- gas-phase dissociative electron attachment e⁻ + AlMe2(NHMe) → AlMe2⁻ + NHMe: CCSD(T)//ωB97X-D3(BJ) (remark: not checked against measurements) thermochemical onset at 0 K 3.42 eV